{"formula": "clean (-111) face of HfO2 in the monoclinic phase", "case": "surface Hf atom (bonded to 6 O, and to Cl of the adsorbate; 1.3 Å below the adsorbate-free surface's top heavy atom; one of 3 alike) beside reacted SiMe2Cl2 (split into C2H6ClSi (on Hf and O) and Cl (on Hf)), surface concentration Γ = 0.76 nm⁻²", "xc": "PBEsol ΔSCF on r2SCAN+rVV10 geometries", "remark": "its lab check passed, but had no case like this; other products may be lower; less sure for a transition metal in a compound", "core-level Hf 4f7/2 binding-energy shift (relative to the substrate's own line) [eV]": 0.13}